First-principles data

In5GaP4Sb2 (Cm), +0.8% biaxial strain in the (001) plane; DFT-HSE06; calculated Eg^dir: 0.459 eV
GaFeMnMo (F-43m); HSE12 (remark: doubtful); calculated Eg^dir: 0.743 eV
NiSe5SF2 (P1); DFT-HSE06; calculated Eg^dir: 2.259 eV
GaAlAu2Se4 (I222); HSE06+D3(BJ); calculated Eg^dir: 1.579 eV; reciprocal of the direction-averaged inverse hole effective mass: 0.286 mₑ
C6H2B2Cl2O4 (P-1), pressurized to 4 GPa; PBEsol+D3(BJ); calculated Eg^dir: 3.286 eV
ZrAu4S4 (I-42m); PBE0-1/3; calculated Eg^dir: 1.995 eV
Ge2Se5 (C2/m); GW (G₀W₀@HSE06); calculated Eg^dir: 1.762 eV
Cd7ZnSeTe7 (R3m); DFT-r2SCAN; calculated Eg^dir: 0.856 eV
Zr3Se5Te (R3); HSE03; calculated Eg^dir: 1.335 eV
chalcopyrite copper gallium ditelluride (I-42d), uniaxially strained by -1.5% along [100]; GLLB-SC; calculated Eg^dir: 0.953 eV; vs experiment: CuGaTe2 (I-42d): band gap 1.24 eV (300 K, p-type)
B2Al2P3Sb (Cm); DFT-HSE06; calculated Eg^dir: 1.408 eV; Voigt–Reuss–Hill shear modulus: 73.07 GPa; E_VRH: 178.4 GPa; ν_VRH: 0.221; HV (empirical estimate): 11.03 GPa; polycrystalline P-wave velocity: 7.683 km s⁻¹
Al2In3PSb4 (C2), +1.5% biaxial strain parallel to (001); DFT-HSE06; calculated Eg^dir: 0.944 eV; reciprocal of the direction-averaged inverse hole effective mass: 0.130 mₑ; strain energy per atom: 3.995 meV/atom; mean in-plane stress σ∥ (positive = tensile): 1.387 GPa
TiZnCdSe4 (I-4); DFT-PBEsol; calculated Eg^dir: 1.452 eV
Ga6S2OSe6 (Imm2), using the Al6S2OSe6 cell parameters; HLE16; calculated Eg^dir: 2.276 eV
Mg2SrSb2O8 (R-3), +1.5% biaxial strain parallel to (0001); DFT-HSE06; calculated Eg^dir: 3.761 eV; reciprocal of the direction-averaged inverse hole effective mass: 2.812 mₑ; strain energy per atom: 3.224 meV/atom; mean in-plane stress σ∥ (positive = tensile): 2.600 GPa
ZrBaGeO5 (C2/c); DFT-PBEsol; calculated Eg^dir: 3.534 eV